At the r2SCAN+rVV10 level, the reaction H* + H* → H2(g) (recombinative desorption) at the two atoms of one dimer (Ge-H and Ge-H) on Ge(001)-(2×1):H at an in-plane strain of −1.5% (lateral cell area of 2.48 nm²) shows a H-H distance at the transition state (a bond that the reaction forms) of 0.96 Å, a Ge-H distance at the transition state (a bond that the reaction breaks, shorter of two) of 1.82 Å, a Ge-H distance at the transition state (a bond that the reaction breaks, longer of two) of 1.95 Å and a lower bound on the transition state's imaginary frequency of 960 cm-1. At the r2SCAN+rVV10 level, the reaction H* + H* → H2(g) (recombinative desorption) at neighbouring atoms of two dimers in one row (Si-H and Si-H) on otherwise clean Si(001)-2×1, with one As atom as the first atom's partner in its dimer (2.36 nm² cell) (remark: a bare dimer is flat rather than buckled in some state) shows a H-H distance at the transition state (a bond that the reaction forms) of 0.80 Å, a Si-H distance at the transition state (a bond that the reaction breaks, shorter of two) of 2.25 Å, a Si-H distance at the transition state (a bond that the reaction breaks, longer of two) of 2.28 Å and a lower bound on the transition state's imaginary frequency of 228 cm-1. At the r2SCAN+rVV10 level, the reaction SnH2* → Sn* + H2(g) (elimination from an adsorbed fragment; the group's H leaves with one of its own H atoms) bridging the two atoms of one dimer (Ge and Ge) on Ge-terminated Si(001)-(2×1), clean apart from the reaction site, with Ge as the top atomic layer (lateral cell area of 2.36 nm²) (remark: the surface rearranged as it relaxed) shows a H-H distance at the transition state (a bond that the reaction forms) of 1.12 Å, a Sn-H distance at the transition state (a bond that the reaction breaks, shorter of two) of 1.90 Å, a Sn-H distance at the transition state (a bond that the reaction breaks, longer of two) of 2.03 Å and a lower bound on the transition state's imaginary frequency of 1102 cm-1. According to r2SCAN+rVV10, the reaction H* + H* → H2(g) (recombinative desorption) at the two atoms of one dimer (Si-H and Si-H) on H-covered Si(001)-2×1, with one P atom just under the site (2.36 nm² cell) has a H-H distance at the transition state (a bond that the reaction forms) of 1.04 Å, a Si-H distance at the transition state (a bond that the reaction breaks, shorter of two) of 1.78 Å, a Si-H distance at the transition state (a bond that the reaction breaks, longer of two) of 1.81 Å and a lower bound on the transition state's imaginary frequency of 1345 cm-1. According to r2SCAN+rVV10, the reaction H* + H* → H2(g) (recombinative desorption) at the two atoms of one dimer (Si-H and Si-H) on otherwise adsorbate-free Si(001)-(2×1) (lateral cell area of 2.36 nm²) has a H-H distance at the transition state (a bond that the reaction forms) of 0.98 Å, a Si-H distance at the transition state (a bond that the reaction breaks, shorter of two) of 1.67 Å, a Si-H distance at the transition state (a bond that the reaction breaks, longer of two) of 2.04 Å and a lower bound on the transition state's imaginary frequency of 883 cm-1. According to r2SCAN+rVV10, the reaction H* + H* → H2(g) (recombinative desorption) at the two atoms of one dimer (Si-H and Si-H) on H-covered Si(001)-2×1, with one Sn atom just under the site (2.36 nm² cell) has a H-H distance at the transition state (a bond that the reaction forms) of 0.97 Å, a Si-H distance at the transition state (a bond that the reaction breaks, shorter of two) of 1.68 Å, a Si-H distance at the transition state (a bond that the reaction breaks, longer of two) of 2.08 Å and a lower bound on the transition state's imaginary frequency of 867 cm-1. At the r2SCAN+rVV10 level, the reaction H2 → H* + H* (dissociative adsorption) on Mo(110)-(2×1)-O surface (0.5 ML, threefold hollow sites) (lateral cell area of 1.12 nm²) shows a H-H distance at the transition state (a bond that the reaction breaks) of 1.00 Å and a lower bound on the transition state's imaginary frequency of 576 cm-1. At the r2SCAN+rVV10 level, the reaction H* + H* → H2(g) (recombinative desorption) at neighbouring atoms of two dimers in one row (Si-H and Ge-H) on H-covered Si0.75Ge0.25(001) 2×1 surface, epitaxially strained by −1.0% to match Si (lateral cell area of 2.36 nm²) (remark: one random arrangement of the alloy) shows a H-H distance at the transition state (a bond that the reaction forms) of 0.78 Å, a Si-H distance at the transition state (a bond that the reaction breaks) of 2.34 Å, a Ge-H distance at the transition state (a bond that the reaction breaks) of 2.41 Å and a lower bound on the transition state's imaginary frequency of 193 cm-1. According to r2SCAN+rVV10, the reaction O-H* + AsH3 → O-AsH2* + H2 on amorphous Al2O3 surface with an OH density of 7.2 nm⁻² (slab cell with a surface area of 1.11 nm²) (remark: one patch of a glass that a learned potential made; the slab has a lower form) has a H-H distance at the transition state (a bond that the reaction forms) of 1.12 Å, a As-O distance at the transition state (a bond that the reaction forms) of 1.96 Å, a O-H distance at the transition state (a bond that the reaction breaks) of 1.13 Å, a As-H distance at the transition state (a bond that the reaction breaks) of 1.96 Å and a lower bound on the transition state's imaginary frequency of 610 cm-1. At the r2SCAN+rVV10 level, the reaction O-H* + Si3H8 → O-SiH(SiH3)2* + H2 on amorphous SiO2 with 4.1 OH per nm² (1.45 nm² cell) (remark: one patch of a glass that a learned potential made; the slab has a lower form) shows a H-H distance at the transition state (a bond that the reaction forms) of 1.04 Å, a Si-O distance at the transition state (a bond that the reaction forms) of 1.82 Å, a O-H distance at the transition state (a bond that the reaction breaks) of 1.18 Å, a Si-H distance at the transition state (a bond that the reaction breaks) of 1.75 Å, a lower bound on the transition state's imaginary frequency of 1019 cm-1 and a zero-point correction to the transition-state energy (relative to the separated reactants) of -0.12 eV. According to r2SCAN+rVV10, the reaction O-H* + AsH3 → O-AsH2* + H2 on amorphous HfO2 surface with an OH density of 6.7 nm⁻² (slab cell with a surface area of 1.19 nm²) (remark: one patch of a glass that a learned potential made) has a H-H distance at the transition state (a bond that the reaction forms) of 1.63 Å, a As-O distance at the transition state (a bond that the reaction forms) of 1.96 Å, a O-H distance at the transition state (a bond that the reaction breaks) of 0.99 Å, a As-H distance at the transition state (a bond that the reaction breaks) of 1.98 Å and a lower bound on the transition state's imaginary frequency of 290 cm-1. At the r2SCAN+rVV10 level, the reaction SiH3* + H* → SiH2* + H2(g) (elimination from an adsorbed fragment; the group's H leaves with the other site's H) at an atom of a step's edge and the lower terrace's nearest (Si-SiH3 and C-H) on otherwise hydrogen-terminated 4H-SiC(000-1) surface with steps one bilayer high (lateral cell area of 2.62 nm²) shows a H-H distance at the transition state (a bond that the reaction forms) of 0.95 Å, a Si-H distance at the transition state (a bond that the reaction breaks) of 1.74 Å, a C-H distance at the transition state (a bond that the reaction breaks) of 1.60 Å and a lower bound on the transition state's imaginary frequency of 1327 cm-1. According to r2SCAN+rVV10, the reaction H* + H* → H2(g) (recombinative desorption) at neighbouring atoms of two dimers in one row (Si-H and Si-H) on otherwise clean 2×1-reconstructed Si(001) with the first atom's dimer partner replaced by one Ga atom (lateral cell area of 2.36 nm²) (remark: a bare dimer is flat rather than buckled in some state) has a H-H distance at the transition state (a bond that the reaction forms) of 0.81 Å, a Si-H distance at the transition state (a bond that the reaction breaks, shorter of two) of 2.21 Å, a Si-H distance at the transition state (a bond that the reaction breaks, longer of two) of 2.24 Å and a lower bound on the transition state's imaginary frequency of 248 cm-1. According to r2SCAN+rVV10, the reaction H(g) + H* → H2(g) (abstraction by a radical) at a surface N adatom on H-covered InN(0001) with a 2×2 N-adatom reconstruction (lateral cell area of 1.30 nm²) has a H-H distance at the transition state (a bond that the reaction forms) of 0.85 Å, a N-H distance at the transition state (a bond that the reaction breaks) of 1.39 Å and a lower bound on the transition state's imaginary frequency of 788 cm-1. According to r2SCAN+rVV10, the reaction NH3(g) + H* → NH2* + H2(g) (exchange with a surface group; the molecule's H atom bonds to the surface group's H atom, and the rest of the molecule stays on the surface) at a surface Ga atom on GaN(0001) with adsorbed H (θ(H) = 3/4, in-plane cell area 1.05 nm²) has a H-H distance at the transition state (a bond that the reaction forms) of 0.75 Å, a N-H distance at the transition state (a bond that the reaction breaks) of 2.59 Å, a Ga-H distance at the transition state (a bond that the reaction breaks) of 2.57 Å and a lower bound on the transition state's imaginary frequency of 121 cm-1. At the r2SCAN+rVV10 level, the reaction H* + H* → H2(g) (recombinative desorption) at neighbouring atoms of two dimers in one row (Ge-H and Sn-H) on otherwise adsorbate-free Ge(001)-(2×1) (lateral cell area of 2.56 nm²) shows a H-H distance at the transition state (a bond that the reaction forms) of 1.13 Å, a Ge-H distance at the transition state (a bond that the reaction breaks) of 1.76 Å, a Sn-H distance at the transition state (a bond that the reaction breaks) of 1.96 Å and a lower bound on the transition state's imaginary frequency of 1142 cm-1.